Relaxed structures from a DFT study of cyclo[CH2CH2CH2CH2CH2CH] adsorbed on Si/Ti-terminated C54-TiSi2(131) (axes a < b < c)

They can include metastable forms and reference structures, such as a clean host or a free molecule. Learned potentials proposed many of the starting structures, and made any amorphous part.

A slab (C6H11Si48Ti24), relaxed in rev-vdW-DF2 with the first 36 atoms held:
89
Lattice="11.2998 0 0 -0.3276 9.7828 0 0 0 27.5" pbc="T T F"
Ti 2.534 0.134 6.02
Si -0.004 1.211 6
Si 8.731 2.317 6.04
Ti 6.192 3.394 6.02
Si 3.653 4.472 6
Si 1.088 5.578 6.04
Ti 9.849 6.655 6.02
Si 7.311 7.733 6
Si 4.746 8.839 6.04
Si 6.667 0.95 6.575
Si 4.103 2.057 6.615
Ti 1.564 3.134 6.595
Si 10.325 4.211 6.575
Si 7.76 5.317 6.615
Ti 5.221 6.395 6.595
Si 2.682 7.472 6.575
Si 0.117 8.578 6.615
Ti 8.879 9.656 6.595
Si 4.083 0.167 8.302
Si 1.518 1.274 8.342
Ti 10.279 2.351 8.322
Si 7.74 3.428 8.302
Si 5.175 4.535 8.342
Ti 2.636 5.612 8.322
Si 0.098 6.689 8.302
Si 8.832 7.796 8.342
Ti 6.294 8.873 8.322
Si 8.189 1.013 8.918
Ti 5.651 2.09 8.898
Si 3.112 3.168 8.878
Si 0.547 4.274 8.918
Ti 9.308 5.351 8.898
Si 6.769 6.428 8.878
Si 4.204 7.535 8.918
Ti 1.666 8.612 8.898
Si 10.427 9.69 8.878
Ti 3.055 1.316 10.646
Si 0.521 2.402 10.622
Si 4.171 5.638 10.619
Si 7.828 8.909 10.619
Si 5.607 0.252 10.669
Si 9.264 3.518 10.685
Ti 6.7 4.587 10.681
Si 1.601 6.781 10.679
Ti 10.354 7.851 10.678
Ti 9.73 1.044 11.205
Si 7.237 2.14 11.173
Si 10.875 5.411 11.189
Ti 5.738 7.561 11.222
Si 3.237 8.672 11.17
Si 0.954 0.006 11.252
Si 4.616 3.24 11.304
Ti 2.085 4.311 11.305
Si 8.26 6.522 11.28
Ti 7.138 0.278 12.883
Si 4.663 1.292 12.893
Si 2.037 2.396 12.918
Ti 10.815 3.536 12.907
Si 8.345 4.546 12.916
Ti 3.139 6.841 12.86
Si 0.668 7.841 12.924
Si 5.623 5.711 12.97
Si 9.29 8.998 12.958
Ti 9.844 6.539 13.45
Ti 2.235 9.774 13.435
Si 11.26 1.044 13.478
Si 8.746 2.12 13.506
Ti 6.251 3.237 13.464
Si 0.998 5.474 13.505
Si 7.268 7.56 13.493
Si 4.764 8.643 13.529
Si 3.654 4.371 13.588
H 5.384 2.465 15.258
H 6.044 4.194 15.426
C 3.869 4.034 15.513
H 3.122 3.265 15.79
C 5.268 3.455 15.781
H 4.332 6.095 16
H 2.63 5.668 16.217
C 3.657 5.295 16.364
C 5.561 3.208 17.265
H 6.59 2.832 17.385
H 4.881 2.416 17.628
H 6.083 5.246 17.761
C 3.932 5.042 17.851
C 5.341 4.488 18.074
H 3.19 4.321 18.241
H 3.795 5.977 18.419
H 5.519 4.293 19.143

A slab (C6H11Si48Ti24), relaxed in rev-vdW-DF2 with the first 36 atoms held:
89
Lattice="11.2998 0 0 -0.3276 9.7828 0 0 0 27.5" pbc="T T F"
Ti 2.534 0.134 6.02
Si -0.004 1.211 6
Si 8.731 2.317 6.04
Ti 6.192 3.394 6.02
Si 3.653 4.472 6
Si 1.088 5.578 6.04
Ti 9.849 6.655 6.02
Si 7.311 7.733 6
Si 4.746 8.839 6.04
Si 6.667 0.95 6.575
Si 4.103 2.057 6.615
Ti 1.564 3.134 6.595
Si 10.325 4.211 6.575
Si 7.76 5.317 6.615
Ti 5.221 6.395 6.595
Si 2.682 7.472 6.575
Si 0.117 8.578 6.615
Ti 8.879 9.656 6.595
Si 4.083 0.167 8.302
Si 1.518 1.274 8.342
Ti 10.279 2.351 8.322
Si 7.74 3.428 8.302
Si 5.175 4.535 8.342
Ti 2.636 5.612 8.322
Si 0.098 6.689 8.302
Si 8.832 7.796 8.342
Ti 6.294 8.873 8.322
Si 8.189 1.013 8.918
Ti 5.651 2.09 8.898
Si 3.112 3.168 8.878
Si 0.547 4.274 8.918
Ti 9.308 5.351 8.898
Si 6.769 6.428 8.878
Si 4.204 7.535 8.918
Ti 1.666 8.612 8.898
Si 10.427 9.69 8.878
Ti 3.055 1.315 10.645
Si 0.521 2.401 10.621
Si 4.17 5.638 10.62
Si 7.828 8.909 10.619
Si 5.607 0.251 10.669
Si 9.264 3.518 10.686
Ti 6.7 4.588 10.682
Si 1.601 6.781 10.679
Ti 10.354 7.851 10.678
Ti 9.73 1.044 11.205
Si 7.237 2.14 11.173
Si 10.875 5.41 11.189
Ti 5.738 7.561 11.222
Si 3.237 8.672 11.169
Si 0.954 0.006 11.253
Si 4.614 3.24 11.305
Ti 2.085 4.31 11.304
Si 8.261 6.522 11.279
Ti 7.137 0.278 12.882
Si 4.662 1.291 12.89
Si 2.036 2.394 12.915
Ti 10.815 3.536 12.907
Si 8.345 4.546 12.917
Ti 3.138 6.843 12.86
Si 0.668 7.841 12.923
Si 5.622 5.713 12.974
Si 9.29 8.998 12.959
Ti 2.236 9.773 13.435
Si 11.26 1.043 13.479
Si 8.745 2.12 13.505
Ti 6.25 3.237 13.463
Si 0.999 5.473 13.506
Ti 9.844 6.539 13.45
Si 7.269 7.56 13.493
Si 4.765 8.642 13.531
Si 3.651 4.373 13.587
H 5.374 2.455 15.245
H 6.036 4.181 15.435
C 3.861 4.021 15.509
H 3.114 3.248 15.773
C 5.257 3.44 15.778
H 4.317 6.077 16.024
H 2.614 5.645 16.224
C 3.641 5.271 16.374
C 5.541 3.175 17.261
H 6.569 2.797 17.384
H 4.859 2.378 17.609
H 6.057 5.207 17.787
C 3.906 4.998 17.859
C 5.314 4.444 18.085
H 3.162 4.27 18.234
H 3.762 5.925 18.439
H 5.485 4.236 19.152

A slab (C6H11Si48Ti24), relaxed in rev-vdW-DF2 with the first 36 atoms held:
89
Lattice="11.2998 0 0 -0.3276 9.7828 0 0 0 27.5" pbc="T T F"
Ti 2.534 0.134 6.02
Si -0.004 1.211 6
Si 8.731 2.317 6.04
Ti 6.192 3.394 6.02
Si 3.653 4.472 6
Si 1.088 5.578 6.04
Ti 9.849 6.655 6.02
Si 7.311 7.733 6
Si 4.746 8.839 6.04
Si 6.667 0.95 6.575
Si 4.103 2.057 6.615
Ti 1.564 3.134 6.595
Si 10.325 4.211 6.575
Si 7.76 5.317 6.615
Ti 5.221 6.395 6.595
Si 2.682 7.472 6.575
Si 0.117 8.578 6.615
Ti 8.879 9.656 6.595
Si 4.083 0.167 8.302
Si 1.518 1.274 8.342
Ti 10.279 2.351 8.322
Si 7.74 3.428 8.302
Si 5.175 4.535 8.342
Ti 2.636 5.612 8.322
Si 0.098 6.689 8.302
Si 8.832 7.796 8.342
Ti 6.294 8.873 8.322
Si 8.189 1.013 8.918
Ti 5.651 2.09 8.898
Si 3.112 3.168 8.878
Si 0.547 4.274 8.918
Ti 9.308 5.351 8.898
Si 6.769 6.428 8.878
Si 4.204 7.535 8.918
Ti 1.666 8.612 8.898
Si 10.427 9.69 8.878
Si 0.513 2.374 10.621
Si 4.167 5.65 10.619
Ti 10.368 7.832 10.646
Si 7.84 8.929 10.623
Si 5.605 0.255 10.682
Ti 3.04 1.321 10.686
Si 9.239 3.521 10.68
Ti 6.694 4.593 10.676
Si 1.619 6.767 10.666
Si 7.215 2.152 11.19
Ti 2.079 4.298 11.221
Si 10.877 5.402 11.182
Ti 5.747 7.568 11.206
Si 3.253 8.657 11.174
Ti 9.733 1.059 11.335
Si 4.598 3.264 11.278
Si 8.269 6.53 11.253
Si 0.634 9.752 11.266
Ti 7.147 0.269 12.901
Si 4.685 1.291 12.906
Ti 10.775 3.545 12.863
Si 8.304 4.596 12.925
Ti 3.144 6.792 12.882
Si 0.675 7.824 12.87
Si 9.345 8.915 12.921
Si 1.941 2.439 12.964
Si 5.624 5.744 12.962
Ti 6.176 3.286 13.448
Ti 9.88 6.514 13.446
Si 8.597 2.229 13.486
Si 3.604 4.283 13.485
Si 1.092 5.367 13.523
Si 7.275 7.566 13.489
Si 4.766 8.626 13.507
Ti 2.275 9.746 13.454
Si 0.07 0.99 13.648
H 1.582 8.634 15.319
H 2.692 1.355 15.393
C 11.171 0.881 15.615
H 10.424 8.525 15.64
H 10.122 1.198 15.763
H 0.754 2.874 15.836
C -0.294 9.263 16.224
C 0.796 1.886 16.327
C 1.158 8.811 16.346
C 2.245 1.405 16.421
H 1.219 7.811 16.808
H 2.868 2.157 16.933
C 2.353 0.038 17.089
H 3.074 9.482 17.117
H 10.561 9.268 17.238
H 0.423 2.036 17.36
H 2.009 0.114 18.136

A slab (C6H11Si48Ti24), relaxed in rev-vdW-DF2 with the first 36 atoms held:
89
Lattice="11.2998 0 0 -0.3276 9.7828 0 0 0 27.5" pbc="T T F"
Ti 2.534 0.134 6.02
Si -0.004 1.211 6
Si 8.731 2.317 6.04
Ti 6.192 3.394 6.02
Si 3.653 4.472 6
Si 1.088 5.578 6.04
Ti 9.849 6.655 6.02
Si 7.311 7.733 6
Si 4.746 8.839 6.04
Si 6.667 0.95 6.575
Si 4.103 2.057 6.615
Ti 1.564 3.134 6.595
Si 10.325 4.211 6.575
Si 7.76 5.317 6.615
Ti 5.221 6.395 6.595
Si 2.682 7.472 6.575
Si 0.117 8.578 6.615
Ti 8.879 9.656 6.595
Si 4.083 0.167 8.302
Si 1.518 1.274 8.342
Ti 10.279 2.351 8.322
Si 7.74 3.428 8.302
Si 5.175 4.535 8.342
Ti 2.636 5.612 8.322
Si 0.098 6.689 8.302
Si 8.832 7.796 8.342
Ti 6.294 8.873 8.322
Si 8.189 1.013 8.918
Ti 5.651 2.09 8.898
Si 3.112 3.168 8.878
Si 0.547 4.274 8.918
Ti 9.308 5.351 8.898
Si 6.769 6.428 8.878
Si 4.204 7.535 8.918
Ti 1.666 8.612 8.898
Si 10.427 9.69 8.878
Si 0.513 2.388 10.62
Ti 6.713 4.573 10.642
Si 4.177 5.663 10.618
Si 7.828 8.899 10.619
Si 5.585 0.261 10.68
Ti 3.039 1.329 10.677
Si 9.263 3.511 10.671
Si 1.621 6.779 10.685
Ti 10.356 7.848 10.682
Ti 9.723 1.038 11.223
Si 7.223 2.147 11.174
Ti 2.089 4.305 11.208
Si 10.895 5.4 11.174
Si 3.231 8.672 11.189
Si 0.945 0.001 11.279
Si 4.611 3.267 11.254
Si 8.274 6.497 11.296
Ti 5.741 7.575 11.302
Ti 7.122 0.312 12.866
Si 4.653 1.317 12.919
Ti 10.793 3.537 12.884
Si 8.32 4.557 12.899
Si 5.688 5.651 12.892
Ti 3.173 6.798 12.905
Si 0.702 7.808 12.916
Si 1.973 2.474 12.957
Si 9.269 8.969 12.968
Ti 6.218 3.253 13.439
Ti 2.53 0.016 13.45
Si 11.253 1.034 13.492
Si 8.746 2.118 13.534
Si 3.618 4.304 13.483
Si 1.1 5.382 13.505
Ti 9.909 6.498 13.462
Si 4.66 8.736 13.519
Si 7.303 7.601 13.587
H 9.053 5.764 15.321
H 9.715 7.497 15.396
C 7.53 7.31 15.523
H 6.507 5.418 15.724
C 8.947 6.78 15.798
H 5.48 6.818 16.043
H 7.463 8.33 15.951
C 6.494 6.417 16.208
C 9.248 6.58 17.289
H 10.255 6.151 17.412
H 8.253 4.674 17.504
C 6.781 6.247 17.704
H 9.253 7.57 17.779
C 8.187 5.689 17.938
H 6.025 5.583 18.154
H 6.685 7.226 18.208
H 8.391 5.585 19.015

A slab (C6H11Si48Ti24), relaxed in rev-vdW-DF2 with the first 36 atoms held:
89
Lattice="11.2998 0 0 -0.3276 9.7828 0 0 0 27.5" pbc="T T F"
Ti 2.534 0.134 6.02
Si -0.004 1.211 6
Si 8.731 2.317 6.04
Ti 6.192 3.394 6.02
Si 3.653 4.472 6
Si 1.088 5.578 6.04
Ti 9.849 6.655 6.02
Si 7.311 7.733 6
Si 4.746 8.839 6.04
Si 6.667 0.95 6.575
Si 4.103 2.057 6.615
Ti 1.564 3.134 6.595
Si 10.325 4.211 6.575
Si 7.76 5.317 6.615
Ti 5.221 6.395 6.595
Si 2.682 7.472 6.575
Si 0.117 8.578 6.615
Ti 8.879 9.656 6.595
Si 4.083 0.167 8.302
Si 1.518 1.274 8.342
Ti 10.279 2.351 8.322
Si 7.74 3.428 8.302
Si 5.175 4.535 8.342
Ti 2.636 5.612 8.322
Si 0.098 6.689 8.302
Si 8.832 7.796 8.342
Ti 6.294 8.873 8.322
Si 8.189 1.013 8.918
Ti 5.651 2.09 8.898
Si 3.112 3.168 8.878
Si 0.547 4.274 8.918
Ti 9.308 5.351 8.898
Si 6.769 6.428 8.878
Si 4.204 7.535 8.918
Ti 1.666 8.612 8.898
Si 10.427 9.69 8.878
Ti 3.055 1.31 10.644
Si 0.527 2.408 10.621
Si 4.17 5.635 10.623
Si 7.822 8.913 10.622
Si 5.602 0.243 10.67
Si 9.26 3.516 10.682
Ti 6.694 4.584 10.694
Si 1.596 6.786 10.683
Ti 10.351 7.859 10.681
Ti 9.736 1.046 11.199
Si 7.241 2.128 11.162
Si 10.87 5.416 11.183
Ti 5.735 7.553 11.228
Si 3.231 8.666 11.19
Si 0.958 0.01 11.256
Si 4.623 3.223 11.251
Ti 2.091 4.326 11.334
Si 8.255 6.527 11.278
Ti 7.124 0.273 12.89
Si 4.672 1.301 12.876
Si 2.032 2.395 12.902
Ti 10.799 3.528 12.894
Si 8.342 4.556 12.906
Ti 3.133 6.803 12.865
Si 0.659 7.876 12.943
Si 5.59 5.691 12.995
Si 9.28 9.016 12.968
Ti 6.268 3.213 13.423
Ti 9.829 6.554 13.449
Ti 2.572 0.005 13.472
Si 11.258 1.049 13.495
Si 8.762 2.095 13.495
Si 0.931 5.501 13.452
Si 7.262 7.545 13.479
Si 4.75 8.62 13.527
Si 3.704 4.238 13.646
H 5.627 2.574 15.334
H 3.322 1.506 15.386
C 3.468 4.379 15.612
H 1.596 3.249 15.713
H 5.512 5.133 15.841
H 3.001 5.369 15.761
C 2.55 3.328 16.263
C 4.837 4.396 16.31
C 3.192 1.944 16.404
C 5.48 3.011 16.36
H 6.478 3.045 16.823
H 2.52 1.273 16.963
H 5.039 0.998 17.061
C 4.573 1.996 17.064
H 2.286 3.689 17.277
H 4.696 4.735 17.357
H 4.466 2.301 18.122
